Compound & Symmetry & Method & Result \\
\hline
La2MnIr3Si4 & P-4m2 & r²SCAN & per-atom electron population of the occupied La(5d) states 2.3; occupied La 5d band centre relative to EF -2.86 eV; per-atom electron population of the occupied La(4f) states 0.2; occupied La 4f band centre relative to EF -1.99 eV; per-atom electron population of the occupied Mn(3d) states 5.6; occupied Mn 3d band centre relative to EF -2.84 eV \\
TcCeSr2O6 & No. 14 & r²SCAN & per-atom electron population of the occupied Ce(5d) states 1.5; VBM-referenced center of mass of the occupied Ce 5d partial DOS -4.17 eV; per-atom electron population of the occupied Ce(4f) states 1.0; VBM-referenced center of mass of the occupied Ce 4f partial DOS -2.54 eV; per-atom electron population of the occupied Tc(4d) states 4.7; VBM-referenced center of mass of the occupied Tc 4d partial DOS -3.48 eV \\
AlGaRb2S4 & No. 70 & r²SCAN+rVV10 & per-atom electron population of the occupied S(3p) states 4.9; VBM-referenced center of mass of the occupied S 3p partial DOS -1.68 eV \\
InLa6Ge2S14 & No. 143 & r²SCAN & per-atom electron population of the occupied La(5d) states 1.7; per-atom electron population of the occupied La(4f) states 0.2; occupied La 4f band centre relative to EF -3.50 eV; per-atom electron population of the occupied In(5s) states 0.9; occupied In 5s band centre relative to EF -8.12 eV; per-atom electron population of the occupied In(5p) states 1.4 \\
Mo2AcO7F & No. 13 & r²SCAN & per-atom electron population of the occupied O(2p) states 4.7; VBM-referenced center of mass of the occupied O 2p partial DOS -1.88 eV; per-atom electron population of the occupied F(2p) states 5.5; VBM-referenced center of mass of the occupied F 2p partial DOS -2.56 eV \\
Au3K3Cs4O2 & No. 71 & r²SCAN & per-atom electron population of the occupied Cs(5p) states 5.9; VBM-referenced center of mass of the occupied Cs 5p partial DOS -9.34 eV; per-atom electron population of the occupied K(3p) states 6.0; VBM-referenced center of mass of the occupied K 3p partial DOS -14.52 eV; per-atom electron population of the occupied Au(5d) states 10; VBM-referenced center of mass of the occupied Au 5d partial DOS -3.54 eV \\
GdTlFr2F6 & No. 225 & r²SCAN & per-atom electron population of the occupied Tl(6s) states 1.9; VBM-referenced center of mass of the occupied Tl 6s partial DOS -2.10 eV; per-atom electron population of the occupied Tl(6p) states 0.5; VBM-referenced center of mass of the occupied Tl 6p partial DOS -3.84 eV; per-atom electron population of the occupied Gd(5d) states 1.1; VBM-referenced center of mass of the occupied Gd 5d partial DOS -3.43 eV \\
Mg2GaVN4 & Pmn21 & r²SCAN & per-atom electron population of the occupied N(2p) states 4.4; VBM-referenced center of mass of the occupied N 2p partial DOS -2.08 eV \\